Simulation summary

## Br2FNa (space group P4/mmm), external pressure of 0.5 GPa
PBEsol0 results
calculated bandgap energy: 2.15 eV

## Cl6CuDyRb2 (space group Fm-3m)
PBEsol results
unit-cell parameter a: 10.17 Å
density: 3.853 g/cc
mean nearest-neighbour distance: 2.706 Å

## LiNbO3-type GeO3Zn (space group R3c), -1% biaxial strain parallel to (10-10)
PBE results
hole conductivity effective mass (directional harmonic mean): 2.647 m_0
E_strained − E_unstrained: 2.310 meV/atom
mean in-plane normal stress in the tension-positive convention: -3.539 GPa

## SnSiGe2O8 (space group P-1), -0.5% biaxial strain in the (001) plane
HSE06@PBE results
calculated bandgap energy: 3.85 eV

## F5FeOV (space group P3_1)
PBE+U results
E_f: -2.77 eV per atom

## CdHgBr2I2 (space group P-4m2), +1% uniaxial strain along [110], other dimensions held
PBE+D3(BJ) results
E_strained − E_unstrained: 0.164 meV/atom
uniaxial normal stress (compression negative): 0.200 GPa

## Pb4S3Se2Sn (space group I4mm), ε = +1% along [100], all other strain components zero
PBEsol results
E_strained − E_unstrained: 0.726 meV/atom
uniaxial normal stress (compression negative): 0.936 GPa

## B1 AlN
MACE-MPA-0 (machine-learned potential) results
E_f: -1.29 eV per atom
experimental value: AlN (P63mc): formation enthalpy = -76.47 kcal/mol, or -1.658 eV/atom (single crystal, 298.15 K, direct nitridation calorimetry)

## CdSe2Zn (space group P3m1)
r2SCAN results
volume per atom: 25.7 Å3/atom

## NiPt (space group P-6m2)
PBEsol results
orientationally averaged ρλ figure of merit: 5.526 10⁻¹⁶ Ω m²
ρλ perpendicular to the c-axis: 5.250 10⁻¹⁶ Ω m²
c-axis resistivity–mean free path product: 6.178 10⁻¹⁶ Ω m²

## S2Zr (space group Fm-3m)
r2SCAN+rVV10 results
volume per atom: 20.2 Å3/atom

## Al5As7GaIn (space group Cm)
PBE results
unit-cell parameter a: 17.86 Å
lattice parameter b: 4.099 Å
c-axis length: 10.04 Å
density: 4.113 g/cc
mean nearest-neighbour distance: 2.492 Å
lattice parameter β (conventional cell): 112.0 °